Simulation summary

Calculations on the reaction Ru(C6H6)(chd)* → Ru(cyclo[CH2CHCHCHCHCH])(C6H6)* + H* on Ru(0001) precovered with 7.5 H per nm² (1.59 nm² cell, chd: 1,3-cyclohexadiene) with harmonic transition-state theory on r2SCAN+rVV10//rev-vdW-DF2 (remark: the same calculation in rev-vdW-DF2 missed its lab check on clean surfaces' barriers; any barrier to entering the layer is left out; may be too fast, as any rise to the separated fragments isn't counted) yield a log10 of the reactive sticking coefficient at 300 °C, neglecting site blocking by the layer of 0.0.